Simulation summary

At the DFT (r2SCAN) level, B(Ga)–N(i) in GaN (charge +1, Cs symmetry, local vibrational mode: the 2nd highest of 8) shows a ¹¹B→¹⁰B isotope shift of the harmonic frequency for the defect's B atom of 22.4 cm⁻¹. At the DFT (r2SCAN) level, C(P)–C(P) in InP (charge +2, Cs symmetry, local vibrational mode: the 2nd highest of 5, in a phonon gap) (remark: its lab check passed, but had no case like this) shows a harmonic isotopic shift Δν of the doubly labelled ¹³C₂ defect relative to the ¹²C₂ defect of -7.2 cm⁻¹. According to DFT (r2SCAN), S(O)–Ti(Hf) in baddeleyite-type HfO2 (charge +4, at a 3-fold site of O, C1 symmetry, local vibrational mode: the 2nd highest of 2, mainly a stretch of O-S) (remark: its lab check passed, but had no case like this; may lie within the host's longitudinal optical band) has a vibrational isotope shift Δν in the harmonic approximation with the defect's S changed from ³²S to ³⁴S of -6.4 cm⁻¹ and a ¹⁶O → ¹⁸O isotope shift of the harmonic frequency for an O atom 1.60 Å from the defect S atom of -28.4 cm⁻¹.